Within r2SCAN meta-GGA, an O atom (neighbours Ga at 1.83 Å (which has 3 O), Ga at 1.87 Å (4 O), Zn at 1.94 Å (4 O); 2.93 Å from the defect) at an O vacancy (charge +1; the missing O was bonded to 2 In and 1 Ga; nearest metals Ga at 1.8 Å, In at 2.3 Å, In at 2.4 Å, Ga at 3.2 Å and In at 3.4 Å) in low-density a-InGaZnO₄ model with ρ = 5.24 g·cm⁻³ (remark: a learned potential made the glass; this form is never the stable one in HSE06) is found to have a local s spin magnetization inside the PAW sphere of 0.007 electrons and a p spin population ρp inside the atom's PAW sphere of 0.062 electrons.
Within r2SCAN meta-GGA, an O atom (neighbours Zn at 1.86 Å (which has 3 O), Zn at 1.88 Å (3 O), Zn at 1.97 Å (4 O); 2.98 Å from the defect) at an O vacancy (charge +1; the missing O was bonded to 4 Zn; nearest metals Zn at 1.9 Å, Zn at 2.0 Å, Zn at 2.3 Å, Zn at 2.5 Å and Zn at 2.6 Å) in non-crystalline In–Ga–Zn oxide with [In]:[Ga]:[Zn] = 1:3:6 (remark: a learned potential made the glass; it may ionize in a larger cell; this form is never the stable one in HSE06) is found to have a local s spin magnetization inside the PAW sphere of 0.006 electrons and a p spin population ρp inside the atom's PAW sphere of 0.031 electrons.
Within r2SCAN meta-GGA, an In atom (neighbours O at 2.07, 2.14, 2.19, 2.23, 2.25 and 2.51 Å; nearest metal Ga at 2.98 Å; 4.07 Å from the defect) at an O vacancy (charge +1; the missing O was bonded to 1 In and 2 Ga; nearest metals Ga at 1.7 Å, Ga at 2.0 Å, In at 2.3 Å, In at 3.5 Å and In at 3.5 Å) in a-InGaO (In:Ga = 1:1) (remark: a learned potential made the glass; this form is never the stable one in HSE06) is found to have a local s spin magnetization inside the PAW sphere of 0.004 electrons, a p spin population ρp inside the atom's PAW sphere of 0.002 electrons and a d contribution to the atomic spin moment inside the PAW sphere of 0.001 electrons.
Within HSE06 on r2SCAN geometries, an O atom (neighbours Ga at 1.83 Å (which has 4 O), Ga at 1.94 Å (5 O), In at 2.17 Å (5 O); 3.33 Å from the defect) at an O vacancy (charge +1; the missing O was bonded to 2 In and 2 Zn; nearest metals In at 1.9 Å, In at 2.3 Å, Zn at 2.3 Å, Zn at 2.4 Å and Zn at 3.4 Å) in non-crystalline In–Ga–Zn oxide with [In]:[Ga]:[Zn] = 1:3:2 (remark: a learned potential made the glass; this form is never the stable one in HSE06) is found to have a local s spin magnetization inside the PAW sphere of 0.005 electrons and a p spin population ρp inside the atom's PAW sphere of 0.042 electrons.
Within r2SCAN meta-GGA, an O atom (neighbours Ga at 1.83 Å (which has 3 O), In at 2.11 Å (6 O), In at 2.14 Å (4 O); 2.7 Å from the defect) at an O vacancy holding one H (charge 0; as H on metal; the missing O was bonded to 1 In, 1 Ga and 2 Zn; nearest metals In at 1.7 Å, In at 2.2 Å, In at 2.3 Å, Zn at 2.9 Å and Ga at 3.4 Å) in amorphous In-Ga-Zn oxide (In:Ga:Zn = 4:2:3) (remark: a learned potential made the glass; this form is never the stable one in HSE06) is found to have a local s spin magnetization inside the PAW sphere of 0.004 electrons and a p spin population ρp inside the atom's PAW sphere of 0.036 electrons.
A Ga atom (neighbours O at 1.94, 1.96, 2.00, 2.03, 2.07 and 2.12 Å; nearest metal Zn at 2.99 Å; 3.47 Å from the defect) at interstitial H (charge 0; as H on metal; nearest metals Zn at 1.7 Å, Zn at 2.6 Å, Ga at 2.9 Å, Ga at 3.2 Å and Zn at 3.3 Å) in amorphous In-Ga-Zn oxide (In:Ga:Zn = 1:2:1) was studied in HSE06 on r2SCAN geometries (remark: a learned potential made the glass; the structure isn't a minimum in HSE06; this form is never the stable one in HSE06), where its local s spin magnetization inside the PAW sphere equals -0.001 electrons, its p spin population ρp inside the atom's PAW sphere equals -0.001 electrons and its d contribution to the atomic spin moment inside the PAW sphere equals 0.001 electrons.
A Ga atom (neighbours O at 1.83, 1.83, 1.84 and 1.86 Å; nearest metal Ga at 2.84 Å; 4.58 Å from the defect) at an O vacancy (charge +1; the missing O was bonded to 1 In and 2 Ga; nearest metals Ga at 1.8 Å, In at 1.9 Å, Ga at 2.8 Å, Ga at 3.2 Å and Ga at 3.6 Å) in non-crystalline In–Ga–Zn oxide with [In]:[Ga]:[Zn] = 2:3:1 was studied in HSE06 on r2SCAN geometries (remark: a learned potential made the glass; this form is never the stable one in HSE06), where its local s spin magnetization inside the PAW sphere equals 0.001 electrons, its p spin population ρp inside the atom's PAW sphere equals 0.001 electrons and its d contribution to the atomic spin moment inside the PAW sphere equals 0.001 electrons.
Within r2SCAN meta-GGA, a Ga atom (neighbours O at 1.83, 1.83, 1.86 and 1.88 Å; nearest metal Ga at 2.87 Å; 3.99 Å from the defect) at interstitial H (charge 0; as a hydroxyl; nearest metals Ga at 2.1 Å, Ga at 2.5 Å, Ga at 2.6 Å, Ga at 3.0 Å and Ga at 3.0 Å) in amorphous Ga2O3 (remark: a learned potential made the glass; it may ionize in a larger cell; this form is never the stable one in HSE06) is found to have a local s spin magnetization inside the PAW sphere of 0.005 electrons, a p spin population ρp inside the atom's PAW sphere of 0.002 electrons and a d contribution to the atomic spin moment inside the PAW sphere of 0.000 electrons.
Within LAK on r2SCAN geometries, an In atom (neighbours O at 2.06, 2.13, 2.16, 2.20, 2.30 and 2.32 Å; nearest metal Ga at 3.04 Å; 4.37 Å from the defect) at an O vacancy (charge +1; the missing O was bonded to 1 In and 2 Ga; nearest metals Ga at 1.7 Å, In at 2.1 Å, Ga at 2.4 Å, Ga at 2.7 Å and Ga at 3.5 Å) in a-InGaO (In:Ga = 3:1) (remark: a learned potential made the glass; this form is never the stable one in HSE06) is found to have a local s spin magnetization inside the PAW sphere of 0.002 electrons, a p spin population ρp inside the atom's PAW sphere of 0.000 electrons and a d contribution to the atomic spin moment inside the PAW sphere of 0.000 electrons.
Within LAK on r2SCAN geometries, an In atom (neighbours O at 2.17, 2.19, 2.19, 2.27, 2.29 and 2.33 Å; nearest metal Zn at 2.89 Å; 4.27 Å from the defect) at an O vacancy (charge +1; the missing O was bonded to 3 In; nearest metals In at 1.8 Å, In at 2.3 Å, In at 2.7 Å, In at 3.8 Å and In at 3.9 Å) in non-crystalline In–Ga–Zn oxide with [In]:[Ga]:[Zn] = 4:1:1 (remark: a learned potential made the glass; it may ionize in a larger cell; this form is never the stable one in HSE06) is found to have a local s spin magnetization inside the PAW sphere of 0.008 electrons, a p spin population ρp inside the atom's PAW sphere of 0.000 electrons and a d contribution to the atomic spin moment inside the PAW sphere of 0.000 electrons.
Within LAK on r2SCAN geometries, a Ga atom (neighbours O at 1.80, 1.83 and 1.87 Å; nearest metal Zn at 2.65 Å; 1.49 Å from the defect) with the most spin in its sphere at an O vacancy (charge +1; the missing O was bonded to 1 Ga and 2 Zn; nearest metals Ga at 1.5 Å, Zn at 2.1 Å, Zn at 2.2 Å, Ga at 2.9 Å and Ga at 3.2 Å) in a-GaZnO (Ga:Zn = 1:1) (remark: a learned potential made the glass; this form is never the stable one in HSE06) is found to have a local s spin magnetization inside the PAW sphere of 0.059 electrons, a p spin population ρp inside the atom's PAW sphere of 0.079 electrons and a d contribution to the atomic spin moment inside the PAW sphere of 0.015 electrons.
Within HSE06 on r2SCAN geometries, a Zn atom (neighbours O at 1.99, 2.01, 2.02 and 2.02 Å; H at 1.83 Å; nearest metal Ga at 2.94 Å; 1.83 Å from the defect) at interstitial H (charge 0; as H on metal; nearest metals Zn at 1.7 Å, Zn at 1.8 Å, Zn at 3.0 Å, Zn at 3.1 Å and Zn at 3.3 Å) in amorphous Ga-Zn oxide (Ga:Zn = 1:5) (remark: a learned potential made the glass; this form is never the stable one in HSE06) is found to have a local s spin magnetization inside the PAW sphere of -0.011 electrons, a p spin population ρp inside the atom's PAW sphere of -0.004 electrons and a d contribution to the atomic spin moment inside the PAW sphere of 0.055 electrons.
A Ga atom (neighbours O at 1.82, 1.86 and 1.93 Å; nearest metal Ga at 3.13 Å; 1.81 Å from the defect) with the most spin in its sphere at an O vacancy (charge +1; the missing O was bonded to 3 Ga; nearest metals Ga at 1.8 Å, Ga at 2.0 Å, Ga at 2.3 Å, Ga at 3.2 Å and Ga at 3.7 Å) in amorphous Ga-Zn oxide (Ga:Zn = 5:1) was studied in LAK on r2SCAN geometries (remark: a learned potential made the glass; this form is never the stable one in HSE06), where its local s spin magnetization inside the PAW sphere equals 0.123 electrons, its p spin population ρp inside the atom's PAW sphere equals 0.110 electrons and its d contribution to the atomic spin moment inside the PAW sphere equals 0.004 electrons.
Within LAK on r2SCAN geometries, an H atom (neighbours Zn at 1.61 Å (which has 3 O), Zn at 1.76 Å (4 O); nearest O at 2.67 and 2.73 Å; H at 1.84 Å) at an O vacancy holding two H (charge +1; as two H on metals; the missing O was bonded to 2 In and 2 Zn; nearest metals Zn at 1.8 Å, Zn at 2.4 Å, In at 2.5 Å, In at 2.6 Å and Zn at 2.7 Å) in a-InZnO (In:Zn = 1:3) (remark: a learned potential made the glass; the structure isn't a minimum in HSE06; this form is never the stable one in HSE06) is found to have a local s spin magnetization inside the PAW sphere of 0.044 electrons.
An O atom (neighbours Zn at 1.99 Å (which has 4 O), In at 2.18 Å (5 O), In at 2.20 Å (4 O), In at 2.21 Å (6 O); 3.35 Å from the defect) at an O vacancy holding one H (charge 0; as H on metal; the missing O was bonded to 2 In and 2 Zn; nearest metals Zn at 1.9 Å, In at 2.0 Å, Zn at 2.0 Å, In at 2.5 Å and In at 3.5 Å) in non-crystalline In–Ga–Zn oxide with [In]:[Ga]:[Zn] = 2:1:3 was studied in HSE06 on r2SCAN geometries (remark: a learned potential made the glass; it may ionize in a larger cell; this form is never the stable one in HSE06), where its local s spin magnetization inside the PAW sphere equals 0.016 electrons and its p spin population ρp inside the atom's PAW sphere equals 0.058 electrons.
An In atom (neighbours O at 2.08, 2.11, 2.14, 2.17 and 2.20 Å; nearest metal Zn at 3.06 Å; 4.86 Å from the defect) at an O vacancy holding one H (charge 0; as H on metal; the missing O was bonded to 2 In and 2 Zn; nearest metals In at 2.0 Å, Zn at 2.0 Å, In at 2.2 Å, Zn at 2.7 Å and Ga at 3.6 Å) in amorphous In-Ga-Zn oxide (In:Ga:Zn = 5:1:6) was studied in r2SCAN meta-GGA (remark: a learned potential made the glass; this form is never the stable one in HSE06), where its local s spin magnetization inside the PAW sphere equals 0.001 electrons, its p spin population ρp inside the atom's PAW sphere equals 0.001 electrons and its d contribution to the atomic spin moment inside the PAW sphere equals 0.000 electrons.